Computed values

crystal & symmetry & theory & enthalpy of formation [eV per atom] & experiment \\
\hline
gamma-NaBH4 & - & r2SCAN & -0.38 & NaBH4 (Fm-3m): formation enthalpy -43.82 kcal/mol (298 K) \\
eulytite (Bi4Si3O12) & - & r²SCAN+rVV10 & -2.23 & - \\
LiAgO & No. 139 & r2SCAN & -1.12 & - \\
LaCuAl6 & No. 123 & r2SCAN & -0.32 & - \\
YPtGa & Pnma & r2SCAN & -1.20 & - \\
Sc12Co5Al & No. 71 & PBEsol & -0.31 & - \\
NaSbS2 & No. 15 & HSE06+D3 & -0.80 & - \\
Ca2Al2Sn2O9 & No. 60 & r2SCAN & -2.79 & - \\